DFT results

crystal, symmetry, case, method, remark, result
PdSn, "Pnma, #62", -, r2SCAN+rVV10, -, N(E) within ~0.2 eV of E_F 0.236 states/eV per atom
TiVZn6, P4/mmm, -, PET-MAD-S 1.6 (machine-learned potential), -, bulk modulus 107 GPa
Hg2ZnS3, "P3m1, #156", -, DFT (PBE), -, mean atomic volume 25 Å³/atom
Pd4GeSi3, Pm, -, MACE-MPA-0 (machine-learned potential), -, bulk modulus 134 GPa
Cs2KNiF5, "P4/mbm, #127", -, r2SCAN meta-GGA, -, net magnetic moment μ 0.2 μB/atom
GeZnO2, "R-3m, #166", -, DFT (PBEsol), -, m_h* (harmonic average over directions) 0.674 m_e
Mn4Co4CN, P4/mmm, -, DFT (PBEsol), -, net magnetic moment μ 1.4 μB/atom
LiYZn6P5, I4mm, -, PBE+D3(BJ), -, lattice parameter a 3.806 angstrom; c lattice constant 31.02 angstrom; mass per unit volume 4.753 g/cc; ⟨d_NN⟩ 2.515 angstrom; shortest P–neighbor distance in the first coordination shell 2.353 angstrom; longest P bond length in the first coordination shell 2.580 angstrom
PbZrO3, I4/m, -, DFT (PBE), -, heat of formation -2.5 eV/atom
Hf2Ag, "Cmmm, #65", -, DFT-LDA, doubtful: it includes the strain energy of another functional's geometry, energy per atom referenced to the I4/mmm atomic arrangement 197.9 meV atom⁻¹
Hf3Nb2C5, "R-3m, #166", at 2.5 GPa, DFT (PBEsol), -, mean atomic volume 12 Å³/atom
Hf2TiSnS8, -, "2D form, ε_biax = +0.8% in plane", HSE06 hybrid DFT, -, CBM depth below vacuum 5.5 eV